First-principles data

| compound | system | method | remark | result |
|---|---|---|---|---|
| amorphous In-Ga-Zn oxide (In:Ga:Zn = 1:2:1) | In atom (bonded to 5 O; 2.62 Å from the defect) at an O vacancy holding two H (charge +2; as one H on metal and a hydroxyl; the missing O was bonded to 1 Ga and 3 Zn; nearest metals Zn at 1.8 Å, Zn at 1.9 Å, Zn at 2.1 Å, Ga at 2.4 Å and In at 3.4 Å) | HSE06 on r²SCAN geometries | such values missed their lab check, which had only other elements; a learned potential made the glass | ¹¹⁵In quadrupolar coupling constant C_Q 191 MHz |
| sandwich of non-crystalline Al2O3 between tungsten (110) slabs enriched in oxygen by 6.2 atoms per nm² | W atom (bonded to 1 O at 2.06 Å and 10 W at 2.69 to 3.25 Å; bonded to the added O; 4.4 Å into the electrode from the electrode's outer plane) at interstitial O (3.3 Å into the electrode from the electrode's outer plane) in a stack | r²SCAN ΔSCF | atoms' shifts narrowly missed their lab check; one small model of the interface; the stack has a lower, rebuilt form | tungsten 4f7/2 photoelectron binding energy Eb below the Fermi level, calibrated to one experimental reference line 31.32 eV; W 4f binding energy shift with respect to the average peak position within the electrode without the defect 0.20 eV |
| bare W(110) | dimethylbis(methylcyclopentadienyl)hafnium adsorbed, 1.13 nm² cell | RPBE//r²SCAN+rVV10 | not checked against measurements; crowded by its periodic images; the adsorbed molecule has a nearly broken bond | energy change on adsorption of the intact molecule (negative if bound) 0.65 eV |
| single N-for-O substitution in an amorphous oxide with cation composition In:Ga:Zn = 2:3:1 | charge +1, as N bonded to an O, with O bonded to Ga at 1.83 Å, In at 2.32 Å, and N bonded to Ga at 1.94 Å, In at 2.22 Å, In at 2.22 Å | r²SCAN | a learned potential made the glass | interatomic distance of the O–N bond 1.538 angstrom; ω_max of the defect (harmonic, host fixed) 810 cm^-1; q_Bader of that O -0.92 e; q_Bader of that N -0.93 e |
| gas-phase reaction MoOCl3 + SiH3N(CH3)2 → MoO(N(CH3)2)Cl2 + SiH3Cl | - | CCSD(T)//ωB97X-D3(BJ) | not checked against measurements | reaction enthalpy ΔHr (298 K) -50.2 kJ mol⁻¹ |
| reaction Ni(CH2CHCH2)(Cp)* → Ni(Cp)* + CH2CHCH2* on Si-terminated NiSi2(111) | - | harmonic transition-state theory on RPBE//rev-vdW-DF2 | DFT didn't follow the whole path | 200 °C forward rate constant, log10(k/s⁻¹) 11.2; 300 °C forward rate constant, log10(k/s⁻¹) 11.7; 400 °C forward rate constant, log10(k/s⁻¹) 12.0; log10 kb (s⁻¹ per site, unit coverages) at 300 °C 3.3; log10 of the reaction probability per incident gas molecule at 300 °C -3.1 |
| rocksalt-structured AlN with 25% of its cation sites taken by Zn and 8.33% by W | fully relaxed Al32Zn12W4N48 supercell, one special quasi-random structure | r²SCAN | the same calculation in HSE06 missed its lab check | computed band gap Eg (counting any defect levels) 1.2 eV |
| interstitial O inside the layer in free-standing monolayer 2H-MoTe2 | - | r²SCAN+rVV10 | - | ground-state charge for electron chemical potential at midgap 0.00 e |
| amorphous Si3N4 with NH2 and NH surface densities of 4.3 and 4.3 nm⁻² | etch step (*N)2SiF2 + HCl(g) → (*N)SiClF2 + *NH (HCl breaking the Si-N back bond; once the site has reacted with 1 HF), 1.16 nm² slab cell, reaction at the Si with starting bonds of 1.59 and 1.61 Å to F and 1.73 and 1.75 Å to N, of which the 1.73 Å one is cleaved | RPBE//r²SCAN+rVV10 | not checked against measurements; one patch of a glass that a learned potential made; one site of one small amorphous model; the surface is metastable, as it has a lower form | E_ads of the reactant (negative if bound) 0.13 eV |
| W on Ga's site with added F near the interface of amorphous SiO2 on amorphous InGaZnO4 (model 2) | 6.8 Å into the amorphous InGaZnO4 from interface 1 | HISS | one site in one model; includes a wider rearrangement of the stack; not checked against measurements | reaction energy of passivation with F2 as the atomic reservoir, EF at midgap of amorphous InGaZnO4 (negative if exothermic) -2.31 eV; passivation reaction energy at the midgap Fermi level of amorphous InGaZnO4, HF consumed and 1/2 H2 formed (negative if exothermic) 0.73 eV |
| bromellite (BeO) | N dopant on an O site, q = -1, w/o free-carrier scattering, directional avg. | PBEsol (partly with r²SCAN force constants) + T-matrix and Boltzmann transport | the same calculation in r2SCAN missed its lab check on dopants that give free carriers; the defect's scattering is probably a little low; the change in the bonds probably reaches beyond the atoms calculated | critical defect density nc for a 10% loss of lattice thermal conductivity (LTC) at 300 K 6.7e+19 per cm³ |
| otherwise adsorbate-free AlAs(110) surface | reaction AsH3(g) + CH3* → AsH2* + CH4(g) (exchange with a surface group; the molecule's H atom bonds to the surface group's C atom, and the rest of the molecule stays on the surface) at a surface Al atom, H* on an As next to the site, 1.36 nm² cell | transition-state theory on HSE06-D3(BJ)//r²SCAN+rVV10 | not checked against measurements; the barrier may be largely the molecule's release from another site | common logarithm of the barrier-crossing frequency per free site, in s⁻¹, from the gas at 1 Torr and 400 °C -3.3; common logarithm of the barrier-crossing frequency per free site, in s⁻¹, from the gas at 1 Torr and 550 °C -2.3; common logarithm of the barrier-crossing frequency per free site, in s⁻¹, from the gas at 1 Torr and 700 °C -1.6; log10(k/s⁻¹) from the adsorbed state at 400 °C -0.8; log10(k/s⁻¹) from the adsorbed state at 550 °C 1.5; log10(k/s⁻¹) from the adsorbed state at 700 °C 3.1 |
| a-InGaZnO4 (low density, 4.75 g/cc) | In atom (neighbours O at 2.05, 2.12, 2.13 and 2.42 Å; nearest metal Zn at 2.83 Å; 2.08 Å from the defect) with the most spin in its sphere at an O vacancy (charge +1; the missing O was bonded to 1 In, 1 Ga and 1 Zn; nearest metals Zn at 1.9 Å, In at 2.1 Å, Ga at 2.1 Å, Ga at 3.1 Å and Zn at 3.7 Å) | LAK on r²SCAN geometries | a learned potential made the glass; this form is never the stable one in HSE06 | s contribution to the local spin moment in the PAW sphere 0.159 electrons; spin-up minus spin-down p occupancy of the atom's PAW sphere 0.100 electrons; d contribution to the atomic spin moment inside the PAW sphere -0.003 electrons |
| isolated system of one neutral iron atom and one neutral hafnium atom | lowest state found, head-on (180° c.m. scattering), c.m. energies | scalar-relativistic LDA | not checked against measurements | closest-approach distance at 300 eV 0.830 angstrom; closest-approach distance at 1000 eV 0.631 angstrom; closest-approach distance at 3000 eV 0.4579 angstrom |
| glassy MgAl2O4 | reaction Mg-O + H2O → Mg-OH + H-O of one molecule with one Mg-O bond, one representative site: d(Mg–O) = 2.05 Å, attacked Mg neighbors 5 O, leaving O neighbors 3 Al + 1 Mg, ∠Mg–O–X = 96°, 111°, 114° from this bond | r²SCAN+rVV10 | not checked against measurements; a learned potential made the glass; other bonds change too; the search is unsure in glasses with a metal | insertion energy of the intact molecule from the gas phase to a site beside the bond in the empty glass 0.73 eV |
| monoclinic (P21/c) ZrO2 with Ti on 3.12% of the cation sites | stress-free, one quasi-random Zr31TiO64 cell | HSE | - | mean static dielectric constant at fixed strain 20.0; lowest principal clamped static permittivity ε^S 16.6; intermediate principal low-frequency dielectric constant at constant strain, ionic plus electronic 20.6; maximum principal value of the clamped static dielectric tensor (constant strain) 22.9 |